We ran HSE06 on r2SCAN+rVV10 geometries on polar Pca2₁ orthorhombic HfO2 (polar-phase (101) in-plane lattice, ε_∥ = +1%, this phase in its lowest-energy epitaxial orientation) (remark: not checked against measurements) and found that its ΔE vs. polar Pca21 film is -0.4 meV per formula unit.
We ran HSE06 on r2SCAN+rVV10 geometries on monoclinic HfO2, space group P21/c, with Ce substituted on 6.25% of the cation sublattice (on a (111) polar-phase template at 0% epitaxial strain, in its own energetically favored orientation, one Hf30Ce2O64 quasirandom configuration) (remark: not checked against measurements; the monoclinic phase is strongly distorted) and found that its ΔE vs. polar Pca21 film is 11.1 meV per formula unit.